{"formula": "triclinic C₄₀H₂₄CuN₆O₆", "sg": "P1̄", "xc": "r2SCAN+rVV10", "NV (300 K) [cm^-3]": 2e+20, "valence-band separation Ev1 − Ev2 within the VBM spin channel [eV]": 0.00, "energy distance to the opposite-spin VBM [eV]": 0.08}
{"formula": "Fr4CrTe4", "sg": "I-42m", "xc": "r2SCAN+rVV10", "volume [Å3/atom]": 49.4}
{"formula": "orthorhombic AlGaCu₂", "sg": "Pmmn", "xc": "DFT-r2SCAN", "orbital-resolved DOS at EF for Cu 3d (eV⁻¹ per Cu atom)": 0.054, "orbital-resolved DOS at EF for Ga 4s (eV⁻¹ per Ga atom)": 0.044, "orbital-resolved DOS at EF for Ga 4p (eV⁻¹ per Ga atom)": 0.19, "orbital-resolved DOS at EF for Al 3p (eV⁻¹ per Al atom)": 0.13}
{"formula": "monoclinic C₃H₅CuIN₃S", "sg": "P2₁/c", "xc": "DFT-HSE06", "calculated Eg (direct) [eV]": 3.76, "calculated Eg (with SOC) [eV]": 3.67, "calculated smallest direct gap including spin–orbit coupling (SOC) [eV]": 3.70}
{"formula": "tetragonal IrRb₄O₄", "sg": "I4/m", "xc": "DFT-r2SCAN", "4p-projected electron count per Rb site in the occupied bands": 5.9, "normalized first moment of the occupied Rb 4p projected density of states about the VBM [eV]": -11.47, "5d-projected electron count per Ir site in the occupied bands": 6.7, "normalized first moment of the occupied Ir 5d projected density of states about the VBM [eV]": -3.81, "2p-projected electron count per O site in the occupied bands": 5.1, "normalized first moment of the occupied O 2p projected density of states about the VBM [eV]": -2.92}
{"formula": "monoclinic Rh₃PdSe₈", "sg": "C2/m", "xc": "r2SCAN+rVV10", "avg. Im ε_inter for λ from 800 to 2500 nm": 31}
{"formula": "orthorhombic Zn₃Nd₂Ge₆", "sg": "Cmcm", "xc": "DFT-r2SCAN", "formation energy [eV atom⁻¹]": -0.45}
{"formula": "rhombohedral HfCr₂MnS₆", "sg": "R3", "xc": "DFT-r2SCAN", "formation energy [eV atom⁻¹]": -1.22}
{"formula": "Zr2Ni2Zn", "sg": "P4/mbm", "xc": "DFT-r2SCAN", "bulk modulus K [GPa]": 140}
{"formula": "Y3ONS2", "sg": "C2/m", "xc": "DFT-r2SCAN", "elastic modulus c44 [GPa]": 56.5, "elastic modulus c55 [GPa]": 37.3, "elastic modulus c66 [GPa]": 60.1, "elastic modulus c15 [GPa]": 8.7, "elastic modulus c25 [GPa]": 3.8, "elastic modulus c35 [GPa]": 18.1}
{"formula": "YRhPdZn", "sg": "F-43m", "xc": "DFT-r2SCAN", "formation energy [eV atom⁻¹]": -0.69}
{"formula": "triclinic CaPdO₅As", "sg": "P1̄", "xc": "DFT-r2SCAN", "avg. Bader vol. (Ca) [Å³]": 11.9, "avg. Bader vol. (Pd) [Å³]": 13.7, "avg. Bader vol. (As) [Å³]": 7.8, "avg. Bader vol. (O) [Å³]": 13.5}
{"formula": "orthorhombic PdRu₅Sc₆", "sg": "Immm", "xc": "DFT-r2SCAN", "density of states at the Fermi level [per eV per atom]": 0.51}
{"formula": "CsRbK2H4", "sg": "I4/mmm", "xc": "r2SCAN+rVV10", "in-plane (ab) electron effective mass [m0]": 0.55, "electron effective mass along c [m0]": 0.52}
{"formula": "NaTl2AsO4", "sg": "P21/m", "xc": "DFT-r2SCAN", "avg. Bader charge (Na) [e]": 0.89, "avg. Bader charge (Tl) [e]": 0.74, "avg. Bader charge (As) [e]": 2.76, "avg. Bader charge (O) [e]": -1.28}
{"formula": "orthorhombic CeCs₂S₃", "sg": "Cmcm", "xc": "r2SCAN+rVV10", "volume [Å3/atom]": 36.8}
{"formula": "triclinic C₃₈H₃₀CuN₄O₄", "sg": "P1̄", "xc": "r2SCAN+rVV10", "site-resolved magnetic moment (Cu) [Bohr magnetons]": 0.62}
{"formula": "CsRhH4", "sg": "C2/c", "xc": "DFT-r2SCAN", "volume [Å3/atom]": 16.8}
{"formula": "orthorhombic ZnCoSr", "sg": "Imma", "xc": "DFT-r2SCAN", "L* value": 79, "CIE a*": 0.00, "b* coordinate in CIELAB colour space": 0.00, "C* value in CIELAB color space": 0.00}
{"formula": "orthorhombic In₂Ni₄GdLa", "sg": "Pmm2", "xc": "DFT-r2SCAN", "volume [Å3/atom]": 18.6}
{"formula": "tetragonal Sn₂CuHf", "sg": "P4/nmm", "xc": "DFT-r2SCAN", "interband ε2 at 3 eV": 21, "interband ε2 at 5 eV": 10}
{"formula": "tetragonal Al₃In₄ZnBa₂", "sg": "P4̄m2", "xc": "DFT-r2SCAN", "avg. Bader charge (Ba) [e]": 1.21, "avg. Bader charge (Zn) [e]": -0.21, "avg. Bader charge (In) [e]": -0.78, "avg. Bader charge (Al) [e]": 0.30}
{"formula": "RbK2Cu3Sb2", "sg": "R-3m", "xc": "r2SCAN+rVV10", "Cu–Sb nearest-neighbor distance [Å]": 2.51, "K–Sb nearest-neighbor distance [Å]": 3.45, "Rb–K nearest-neighbor distance [Å]": 3.89}
{"formula": "orthorhombic PdLa", "sg": "Cmcm", "xc": "DFT-r2SCAN", "interband ε2 at 0.5 eV": 31, "interband ε2 at 0.75 eV": 22, "interband ε2 at 1 eV": 16, "interband ε2 at 1.25 eV": 14, "interband ε2 at 1.5 eV": 16, "interband ε2 at 2 eV": 15}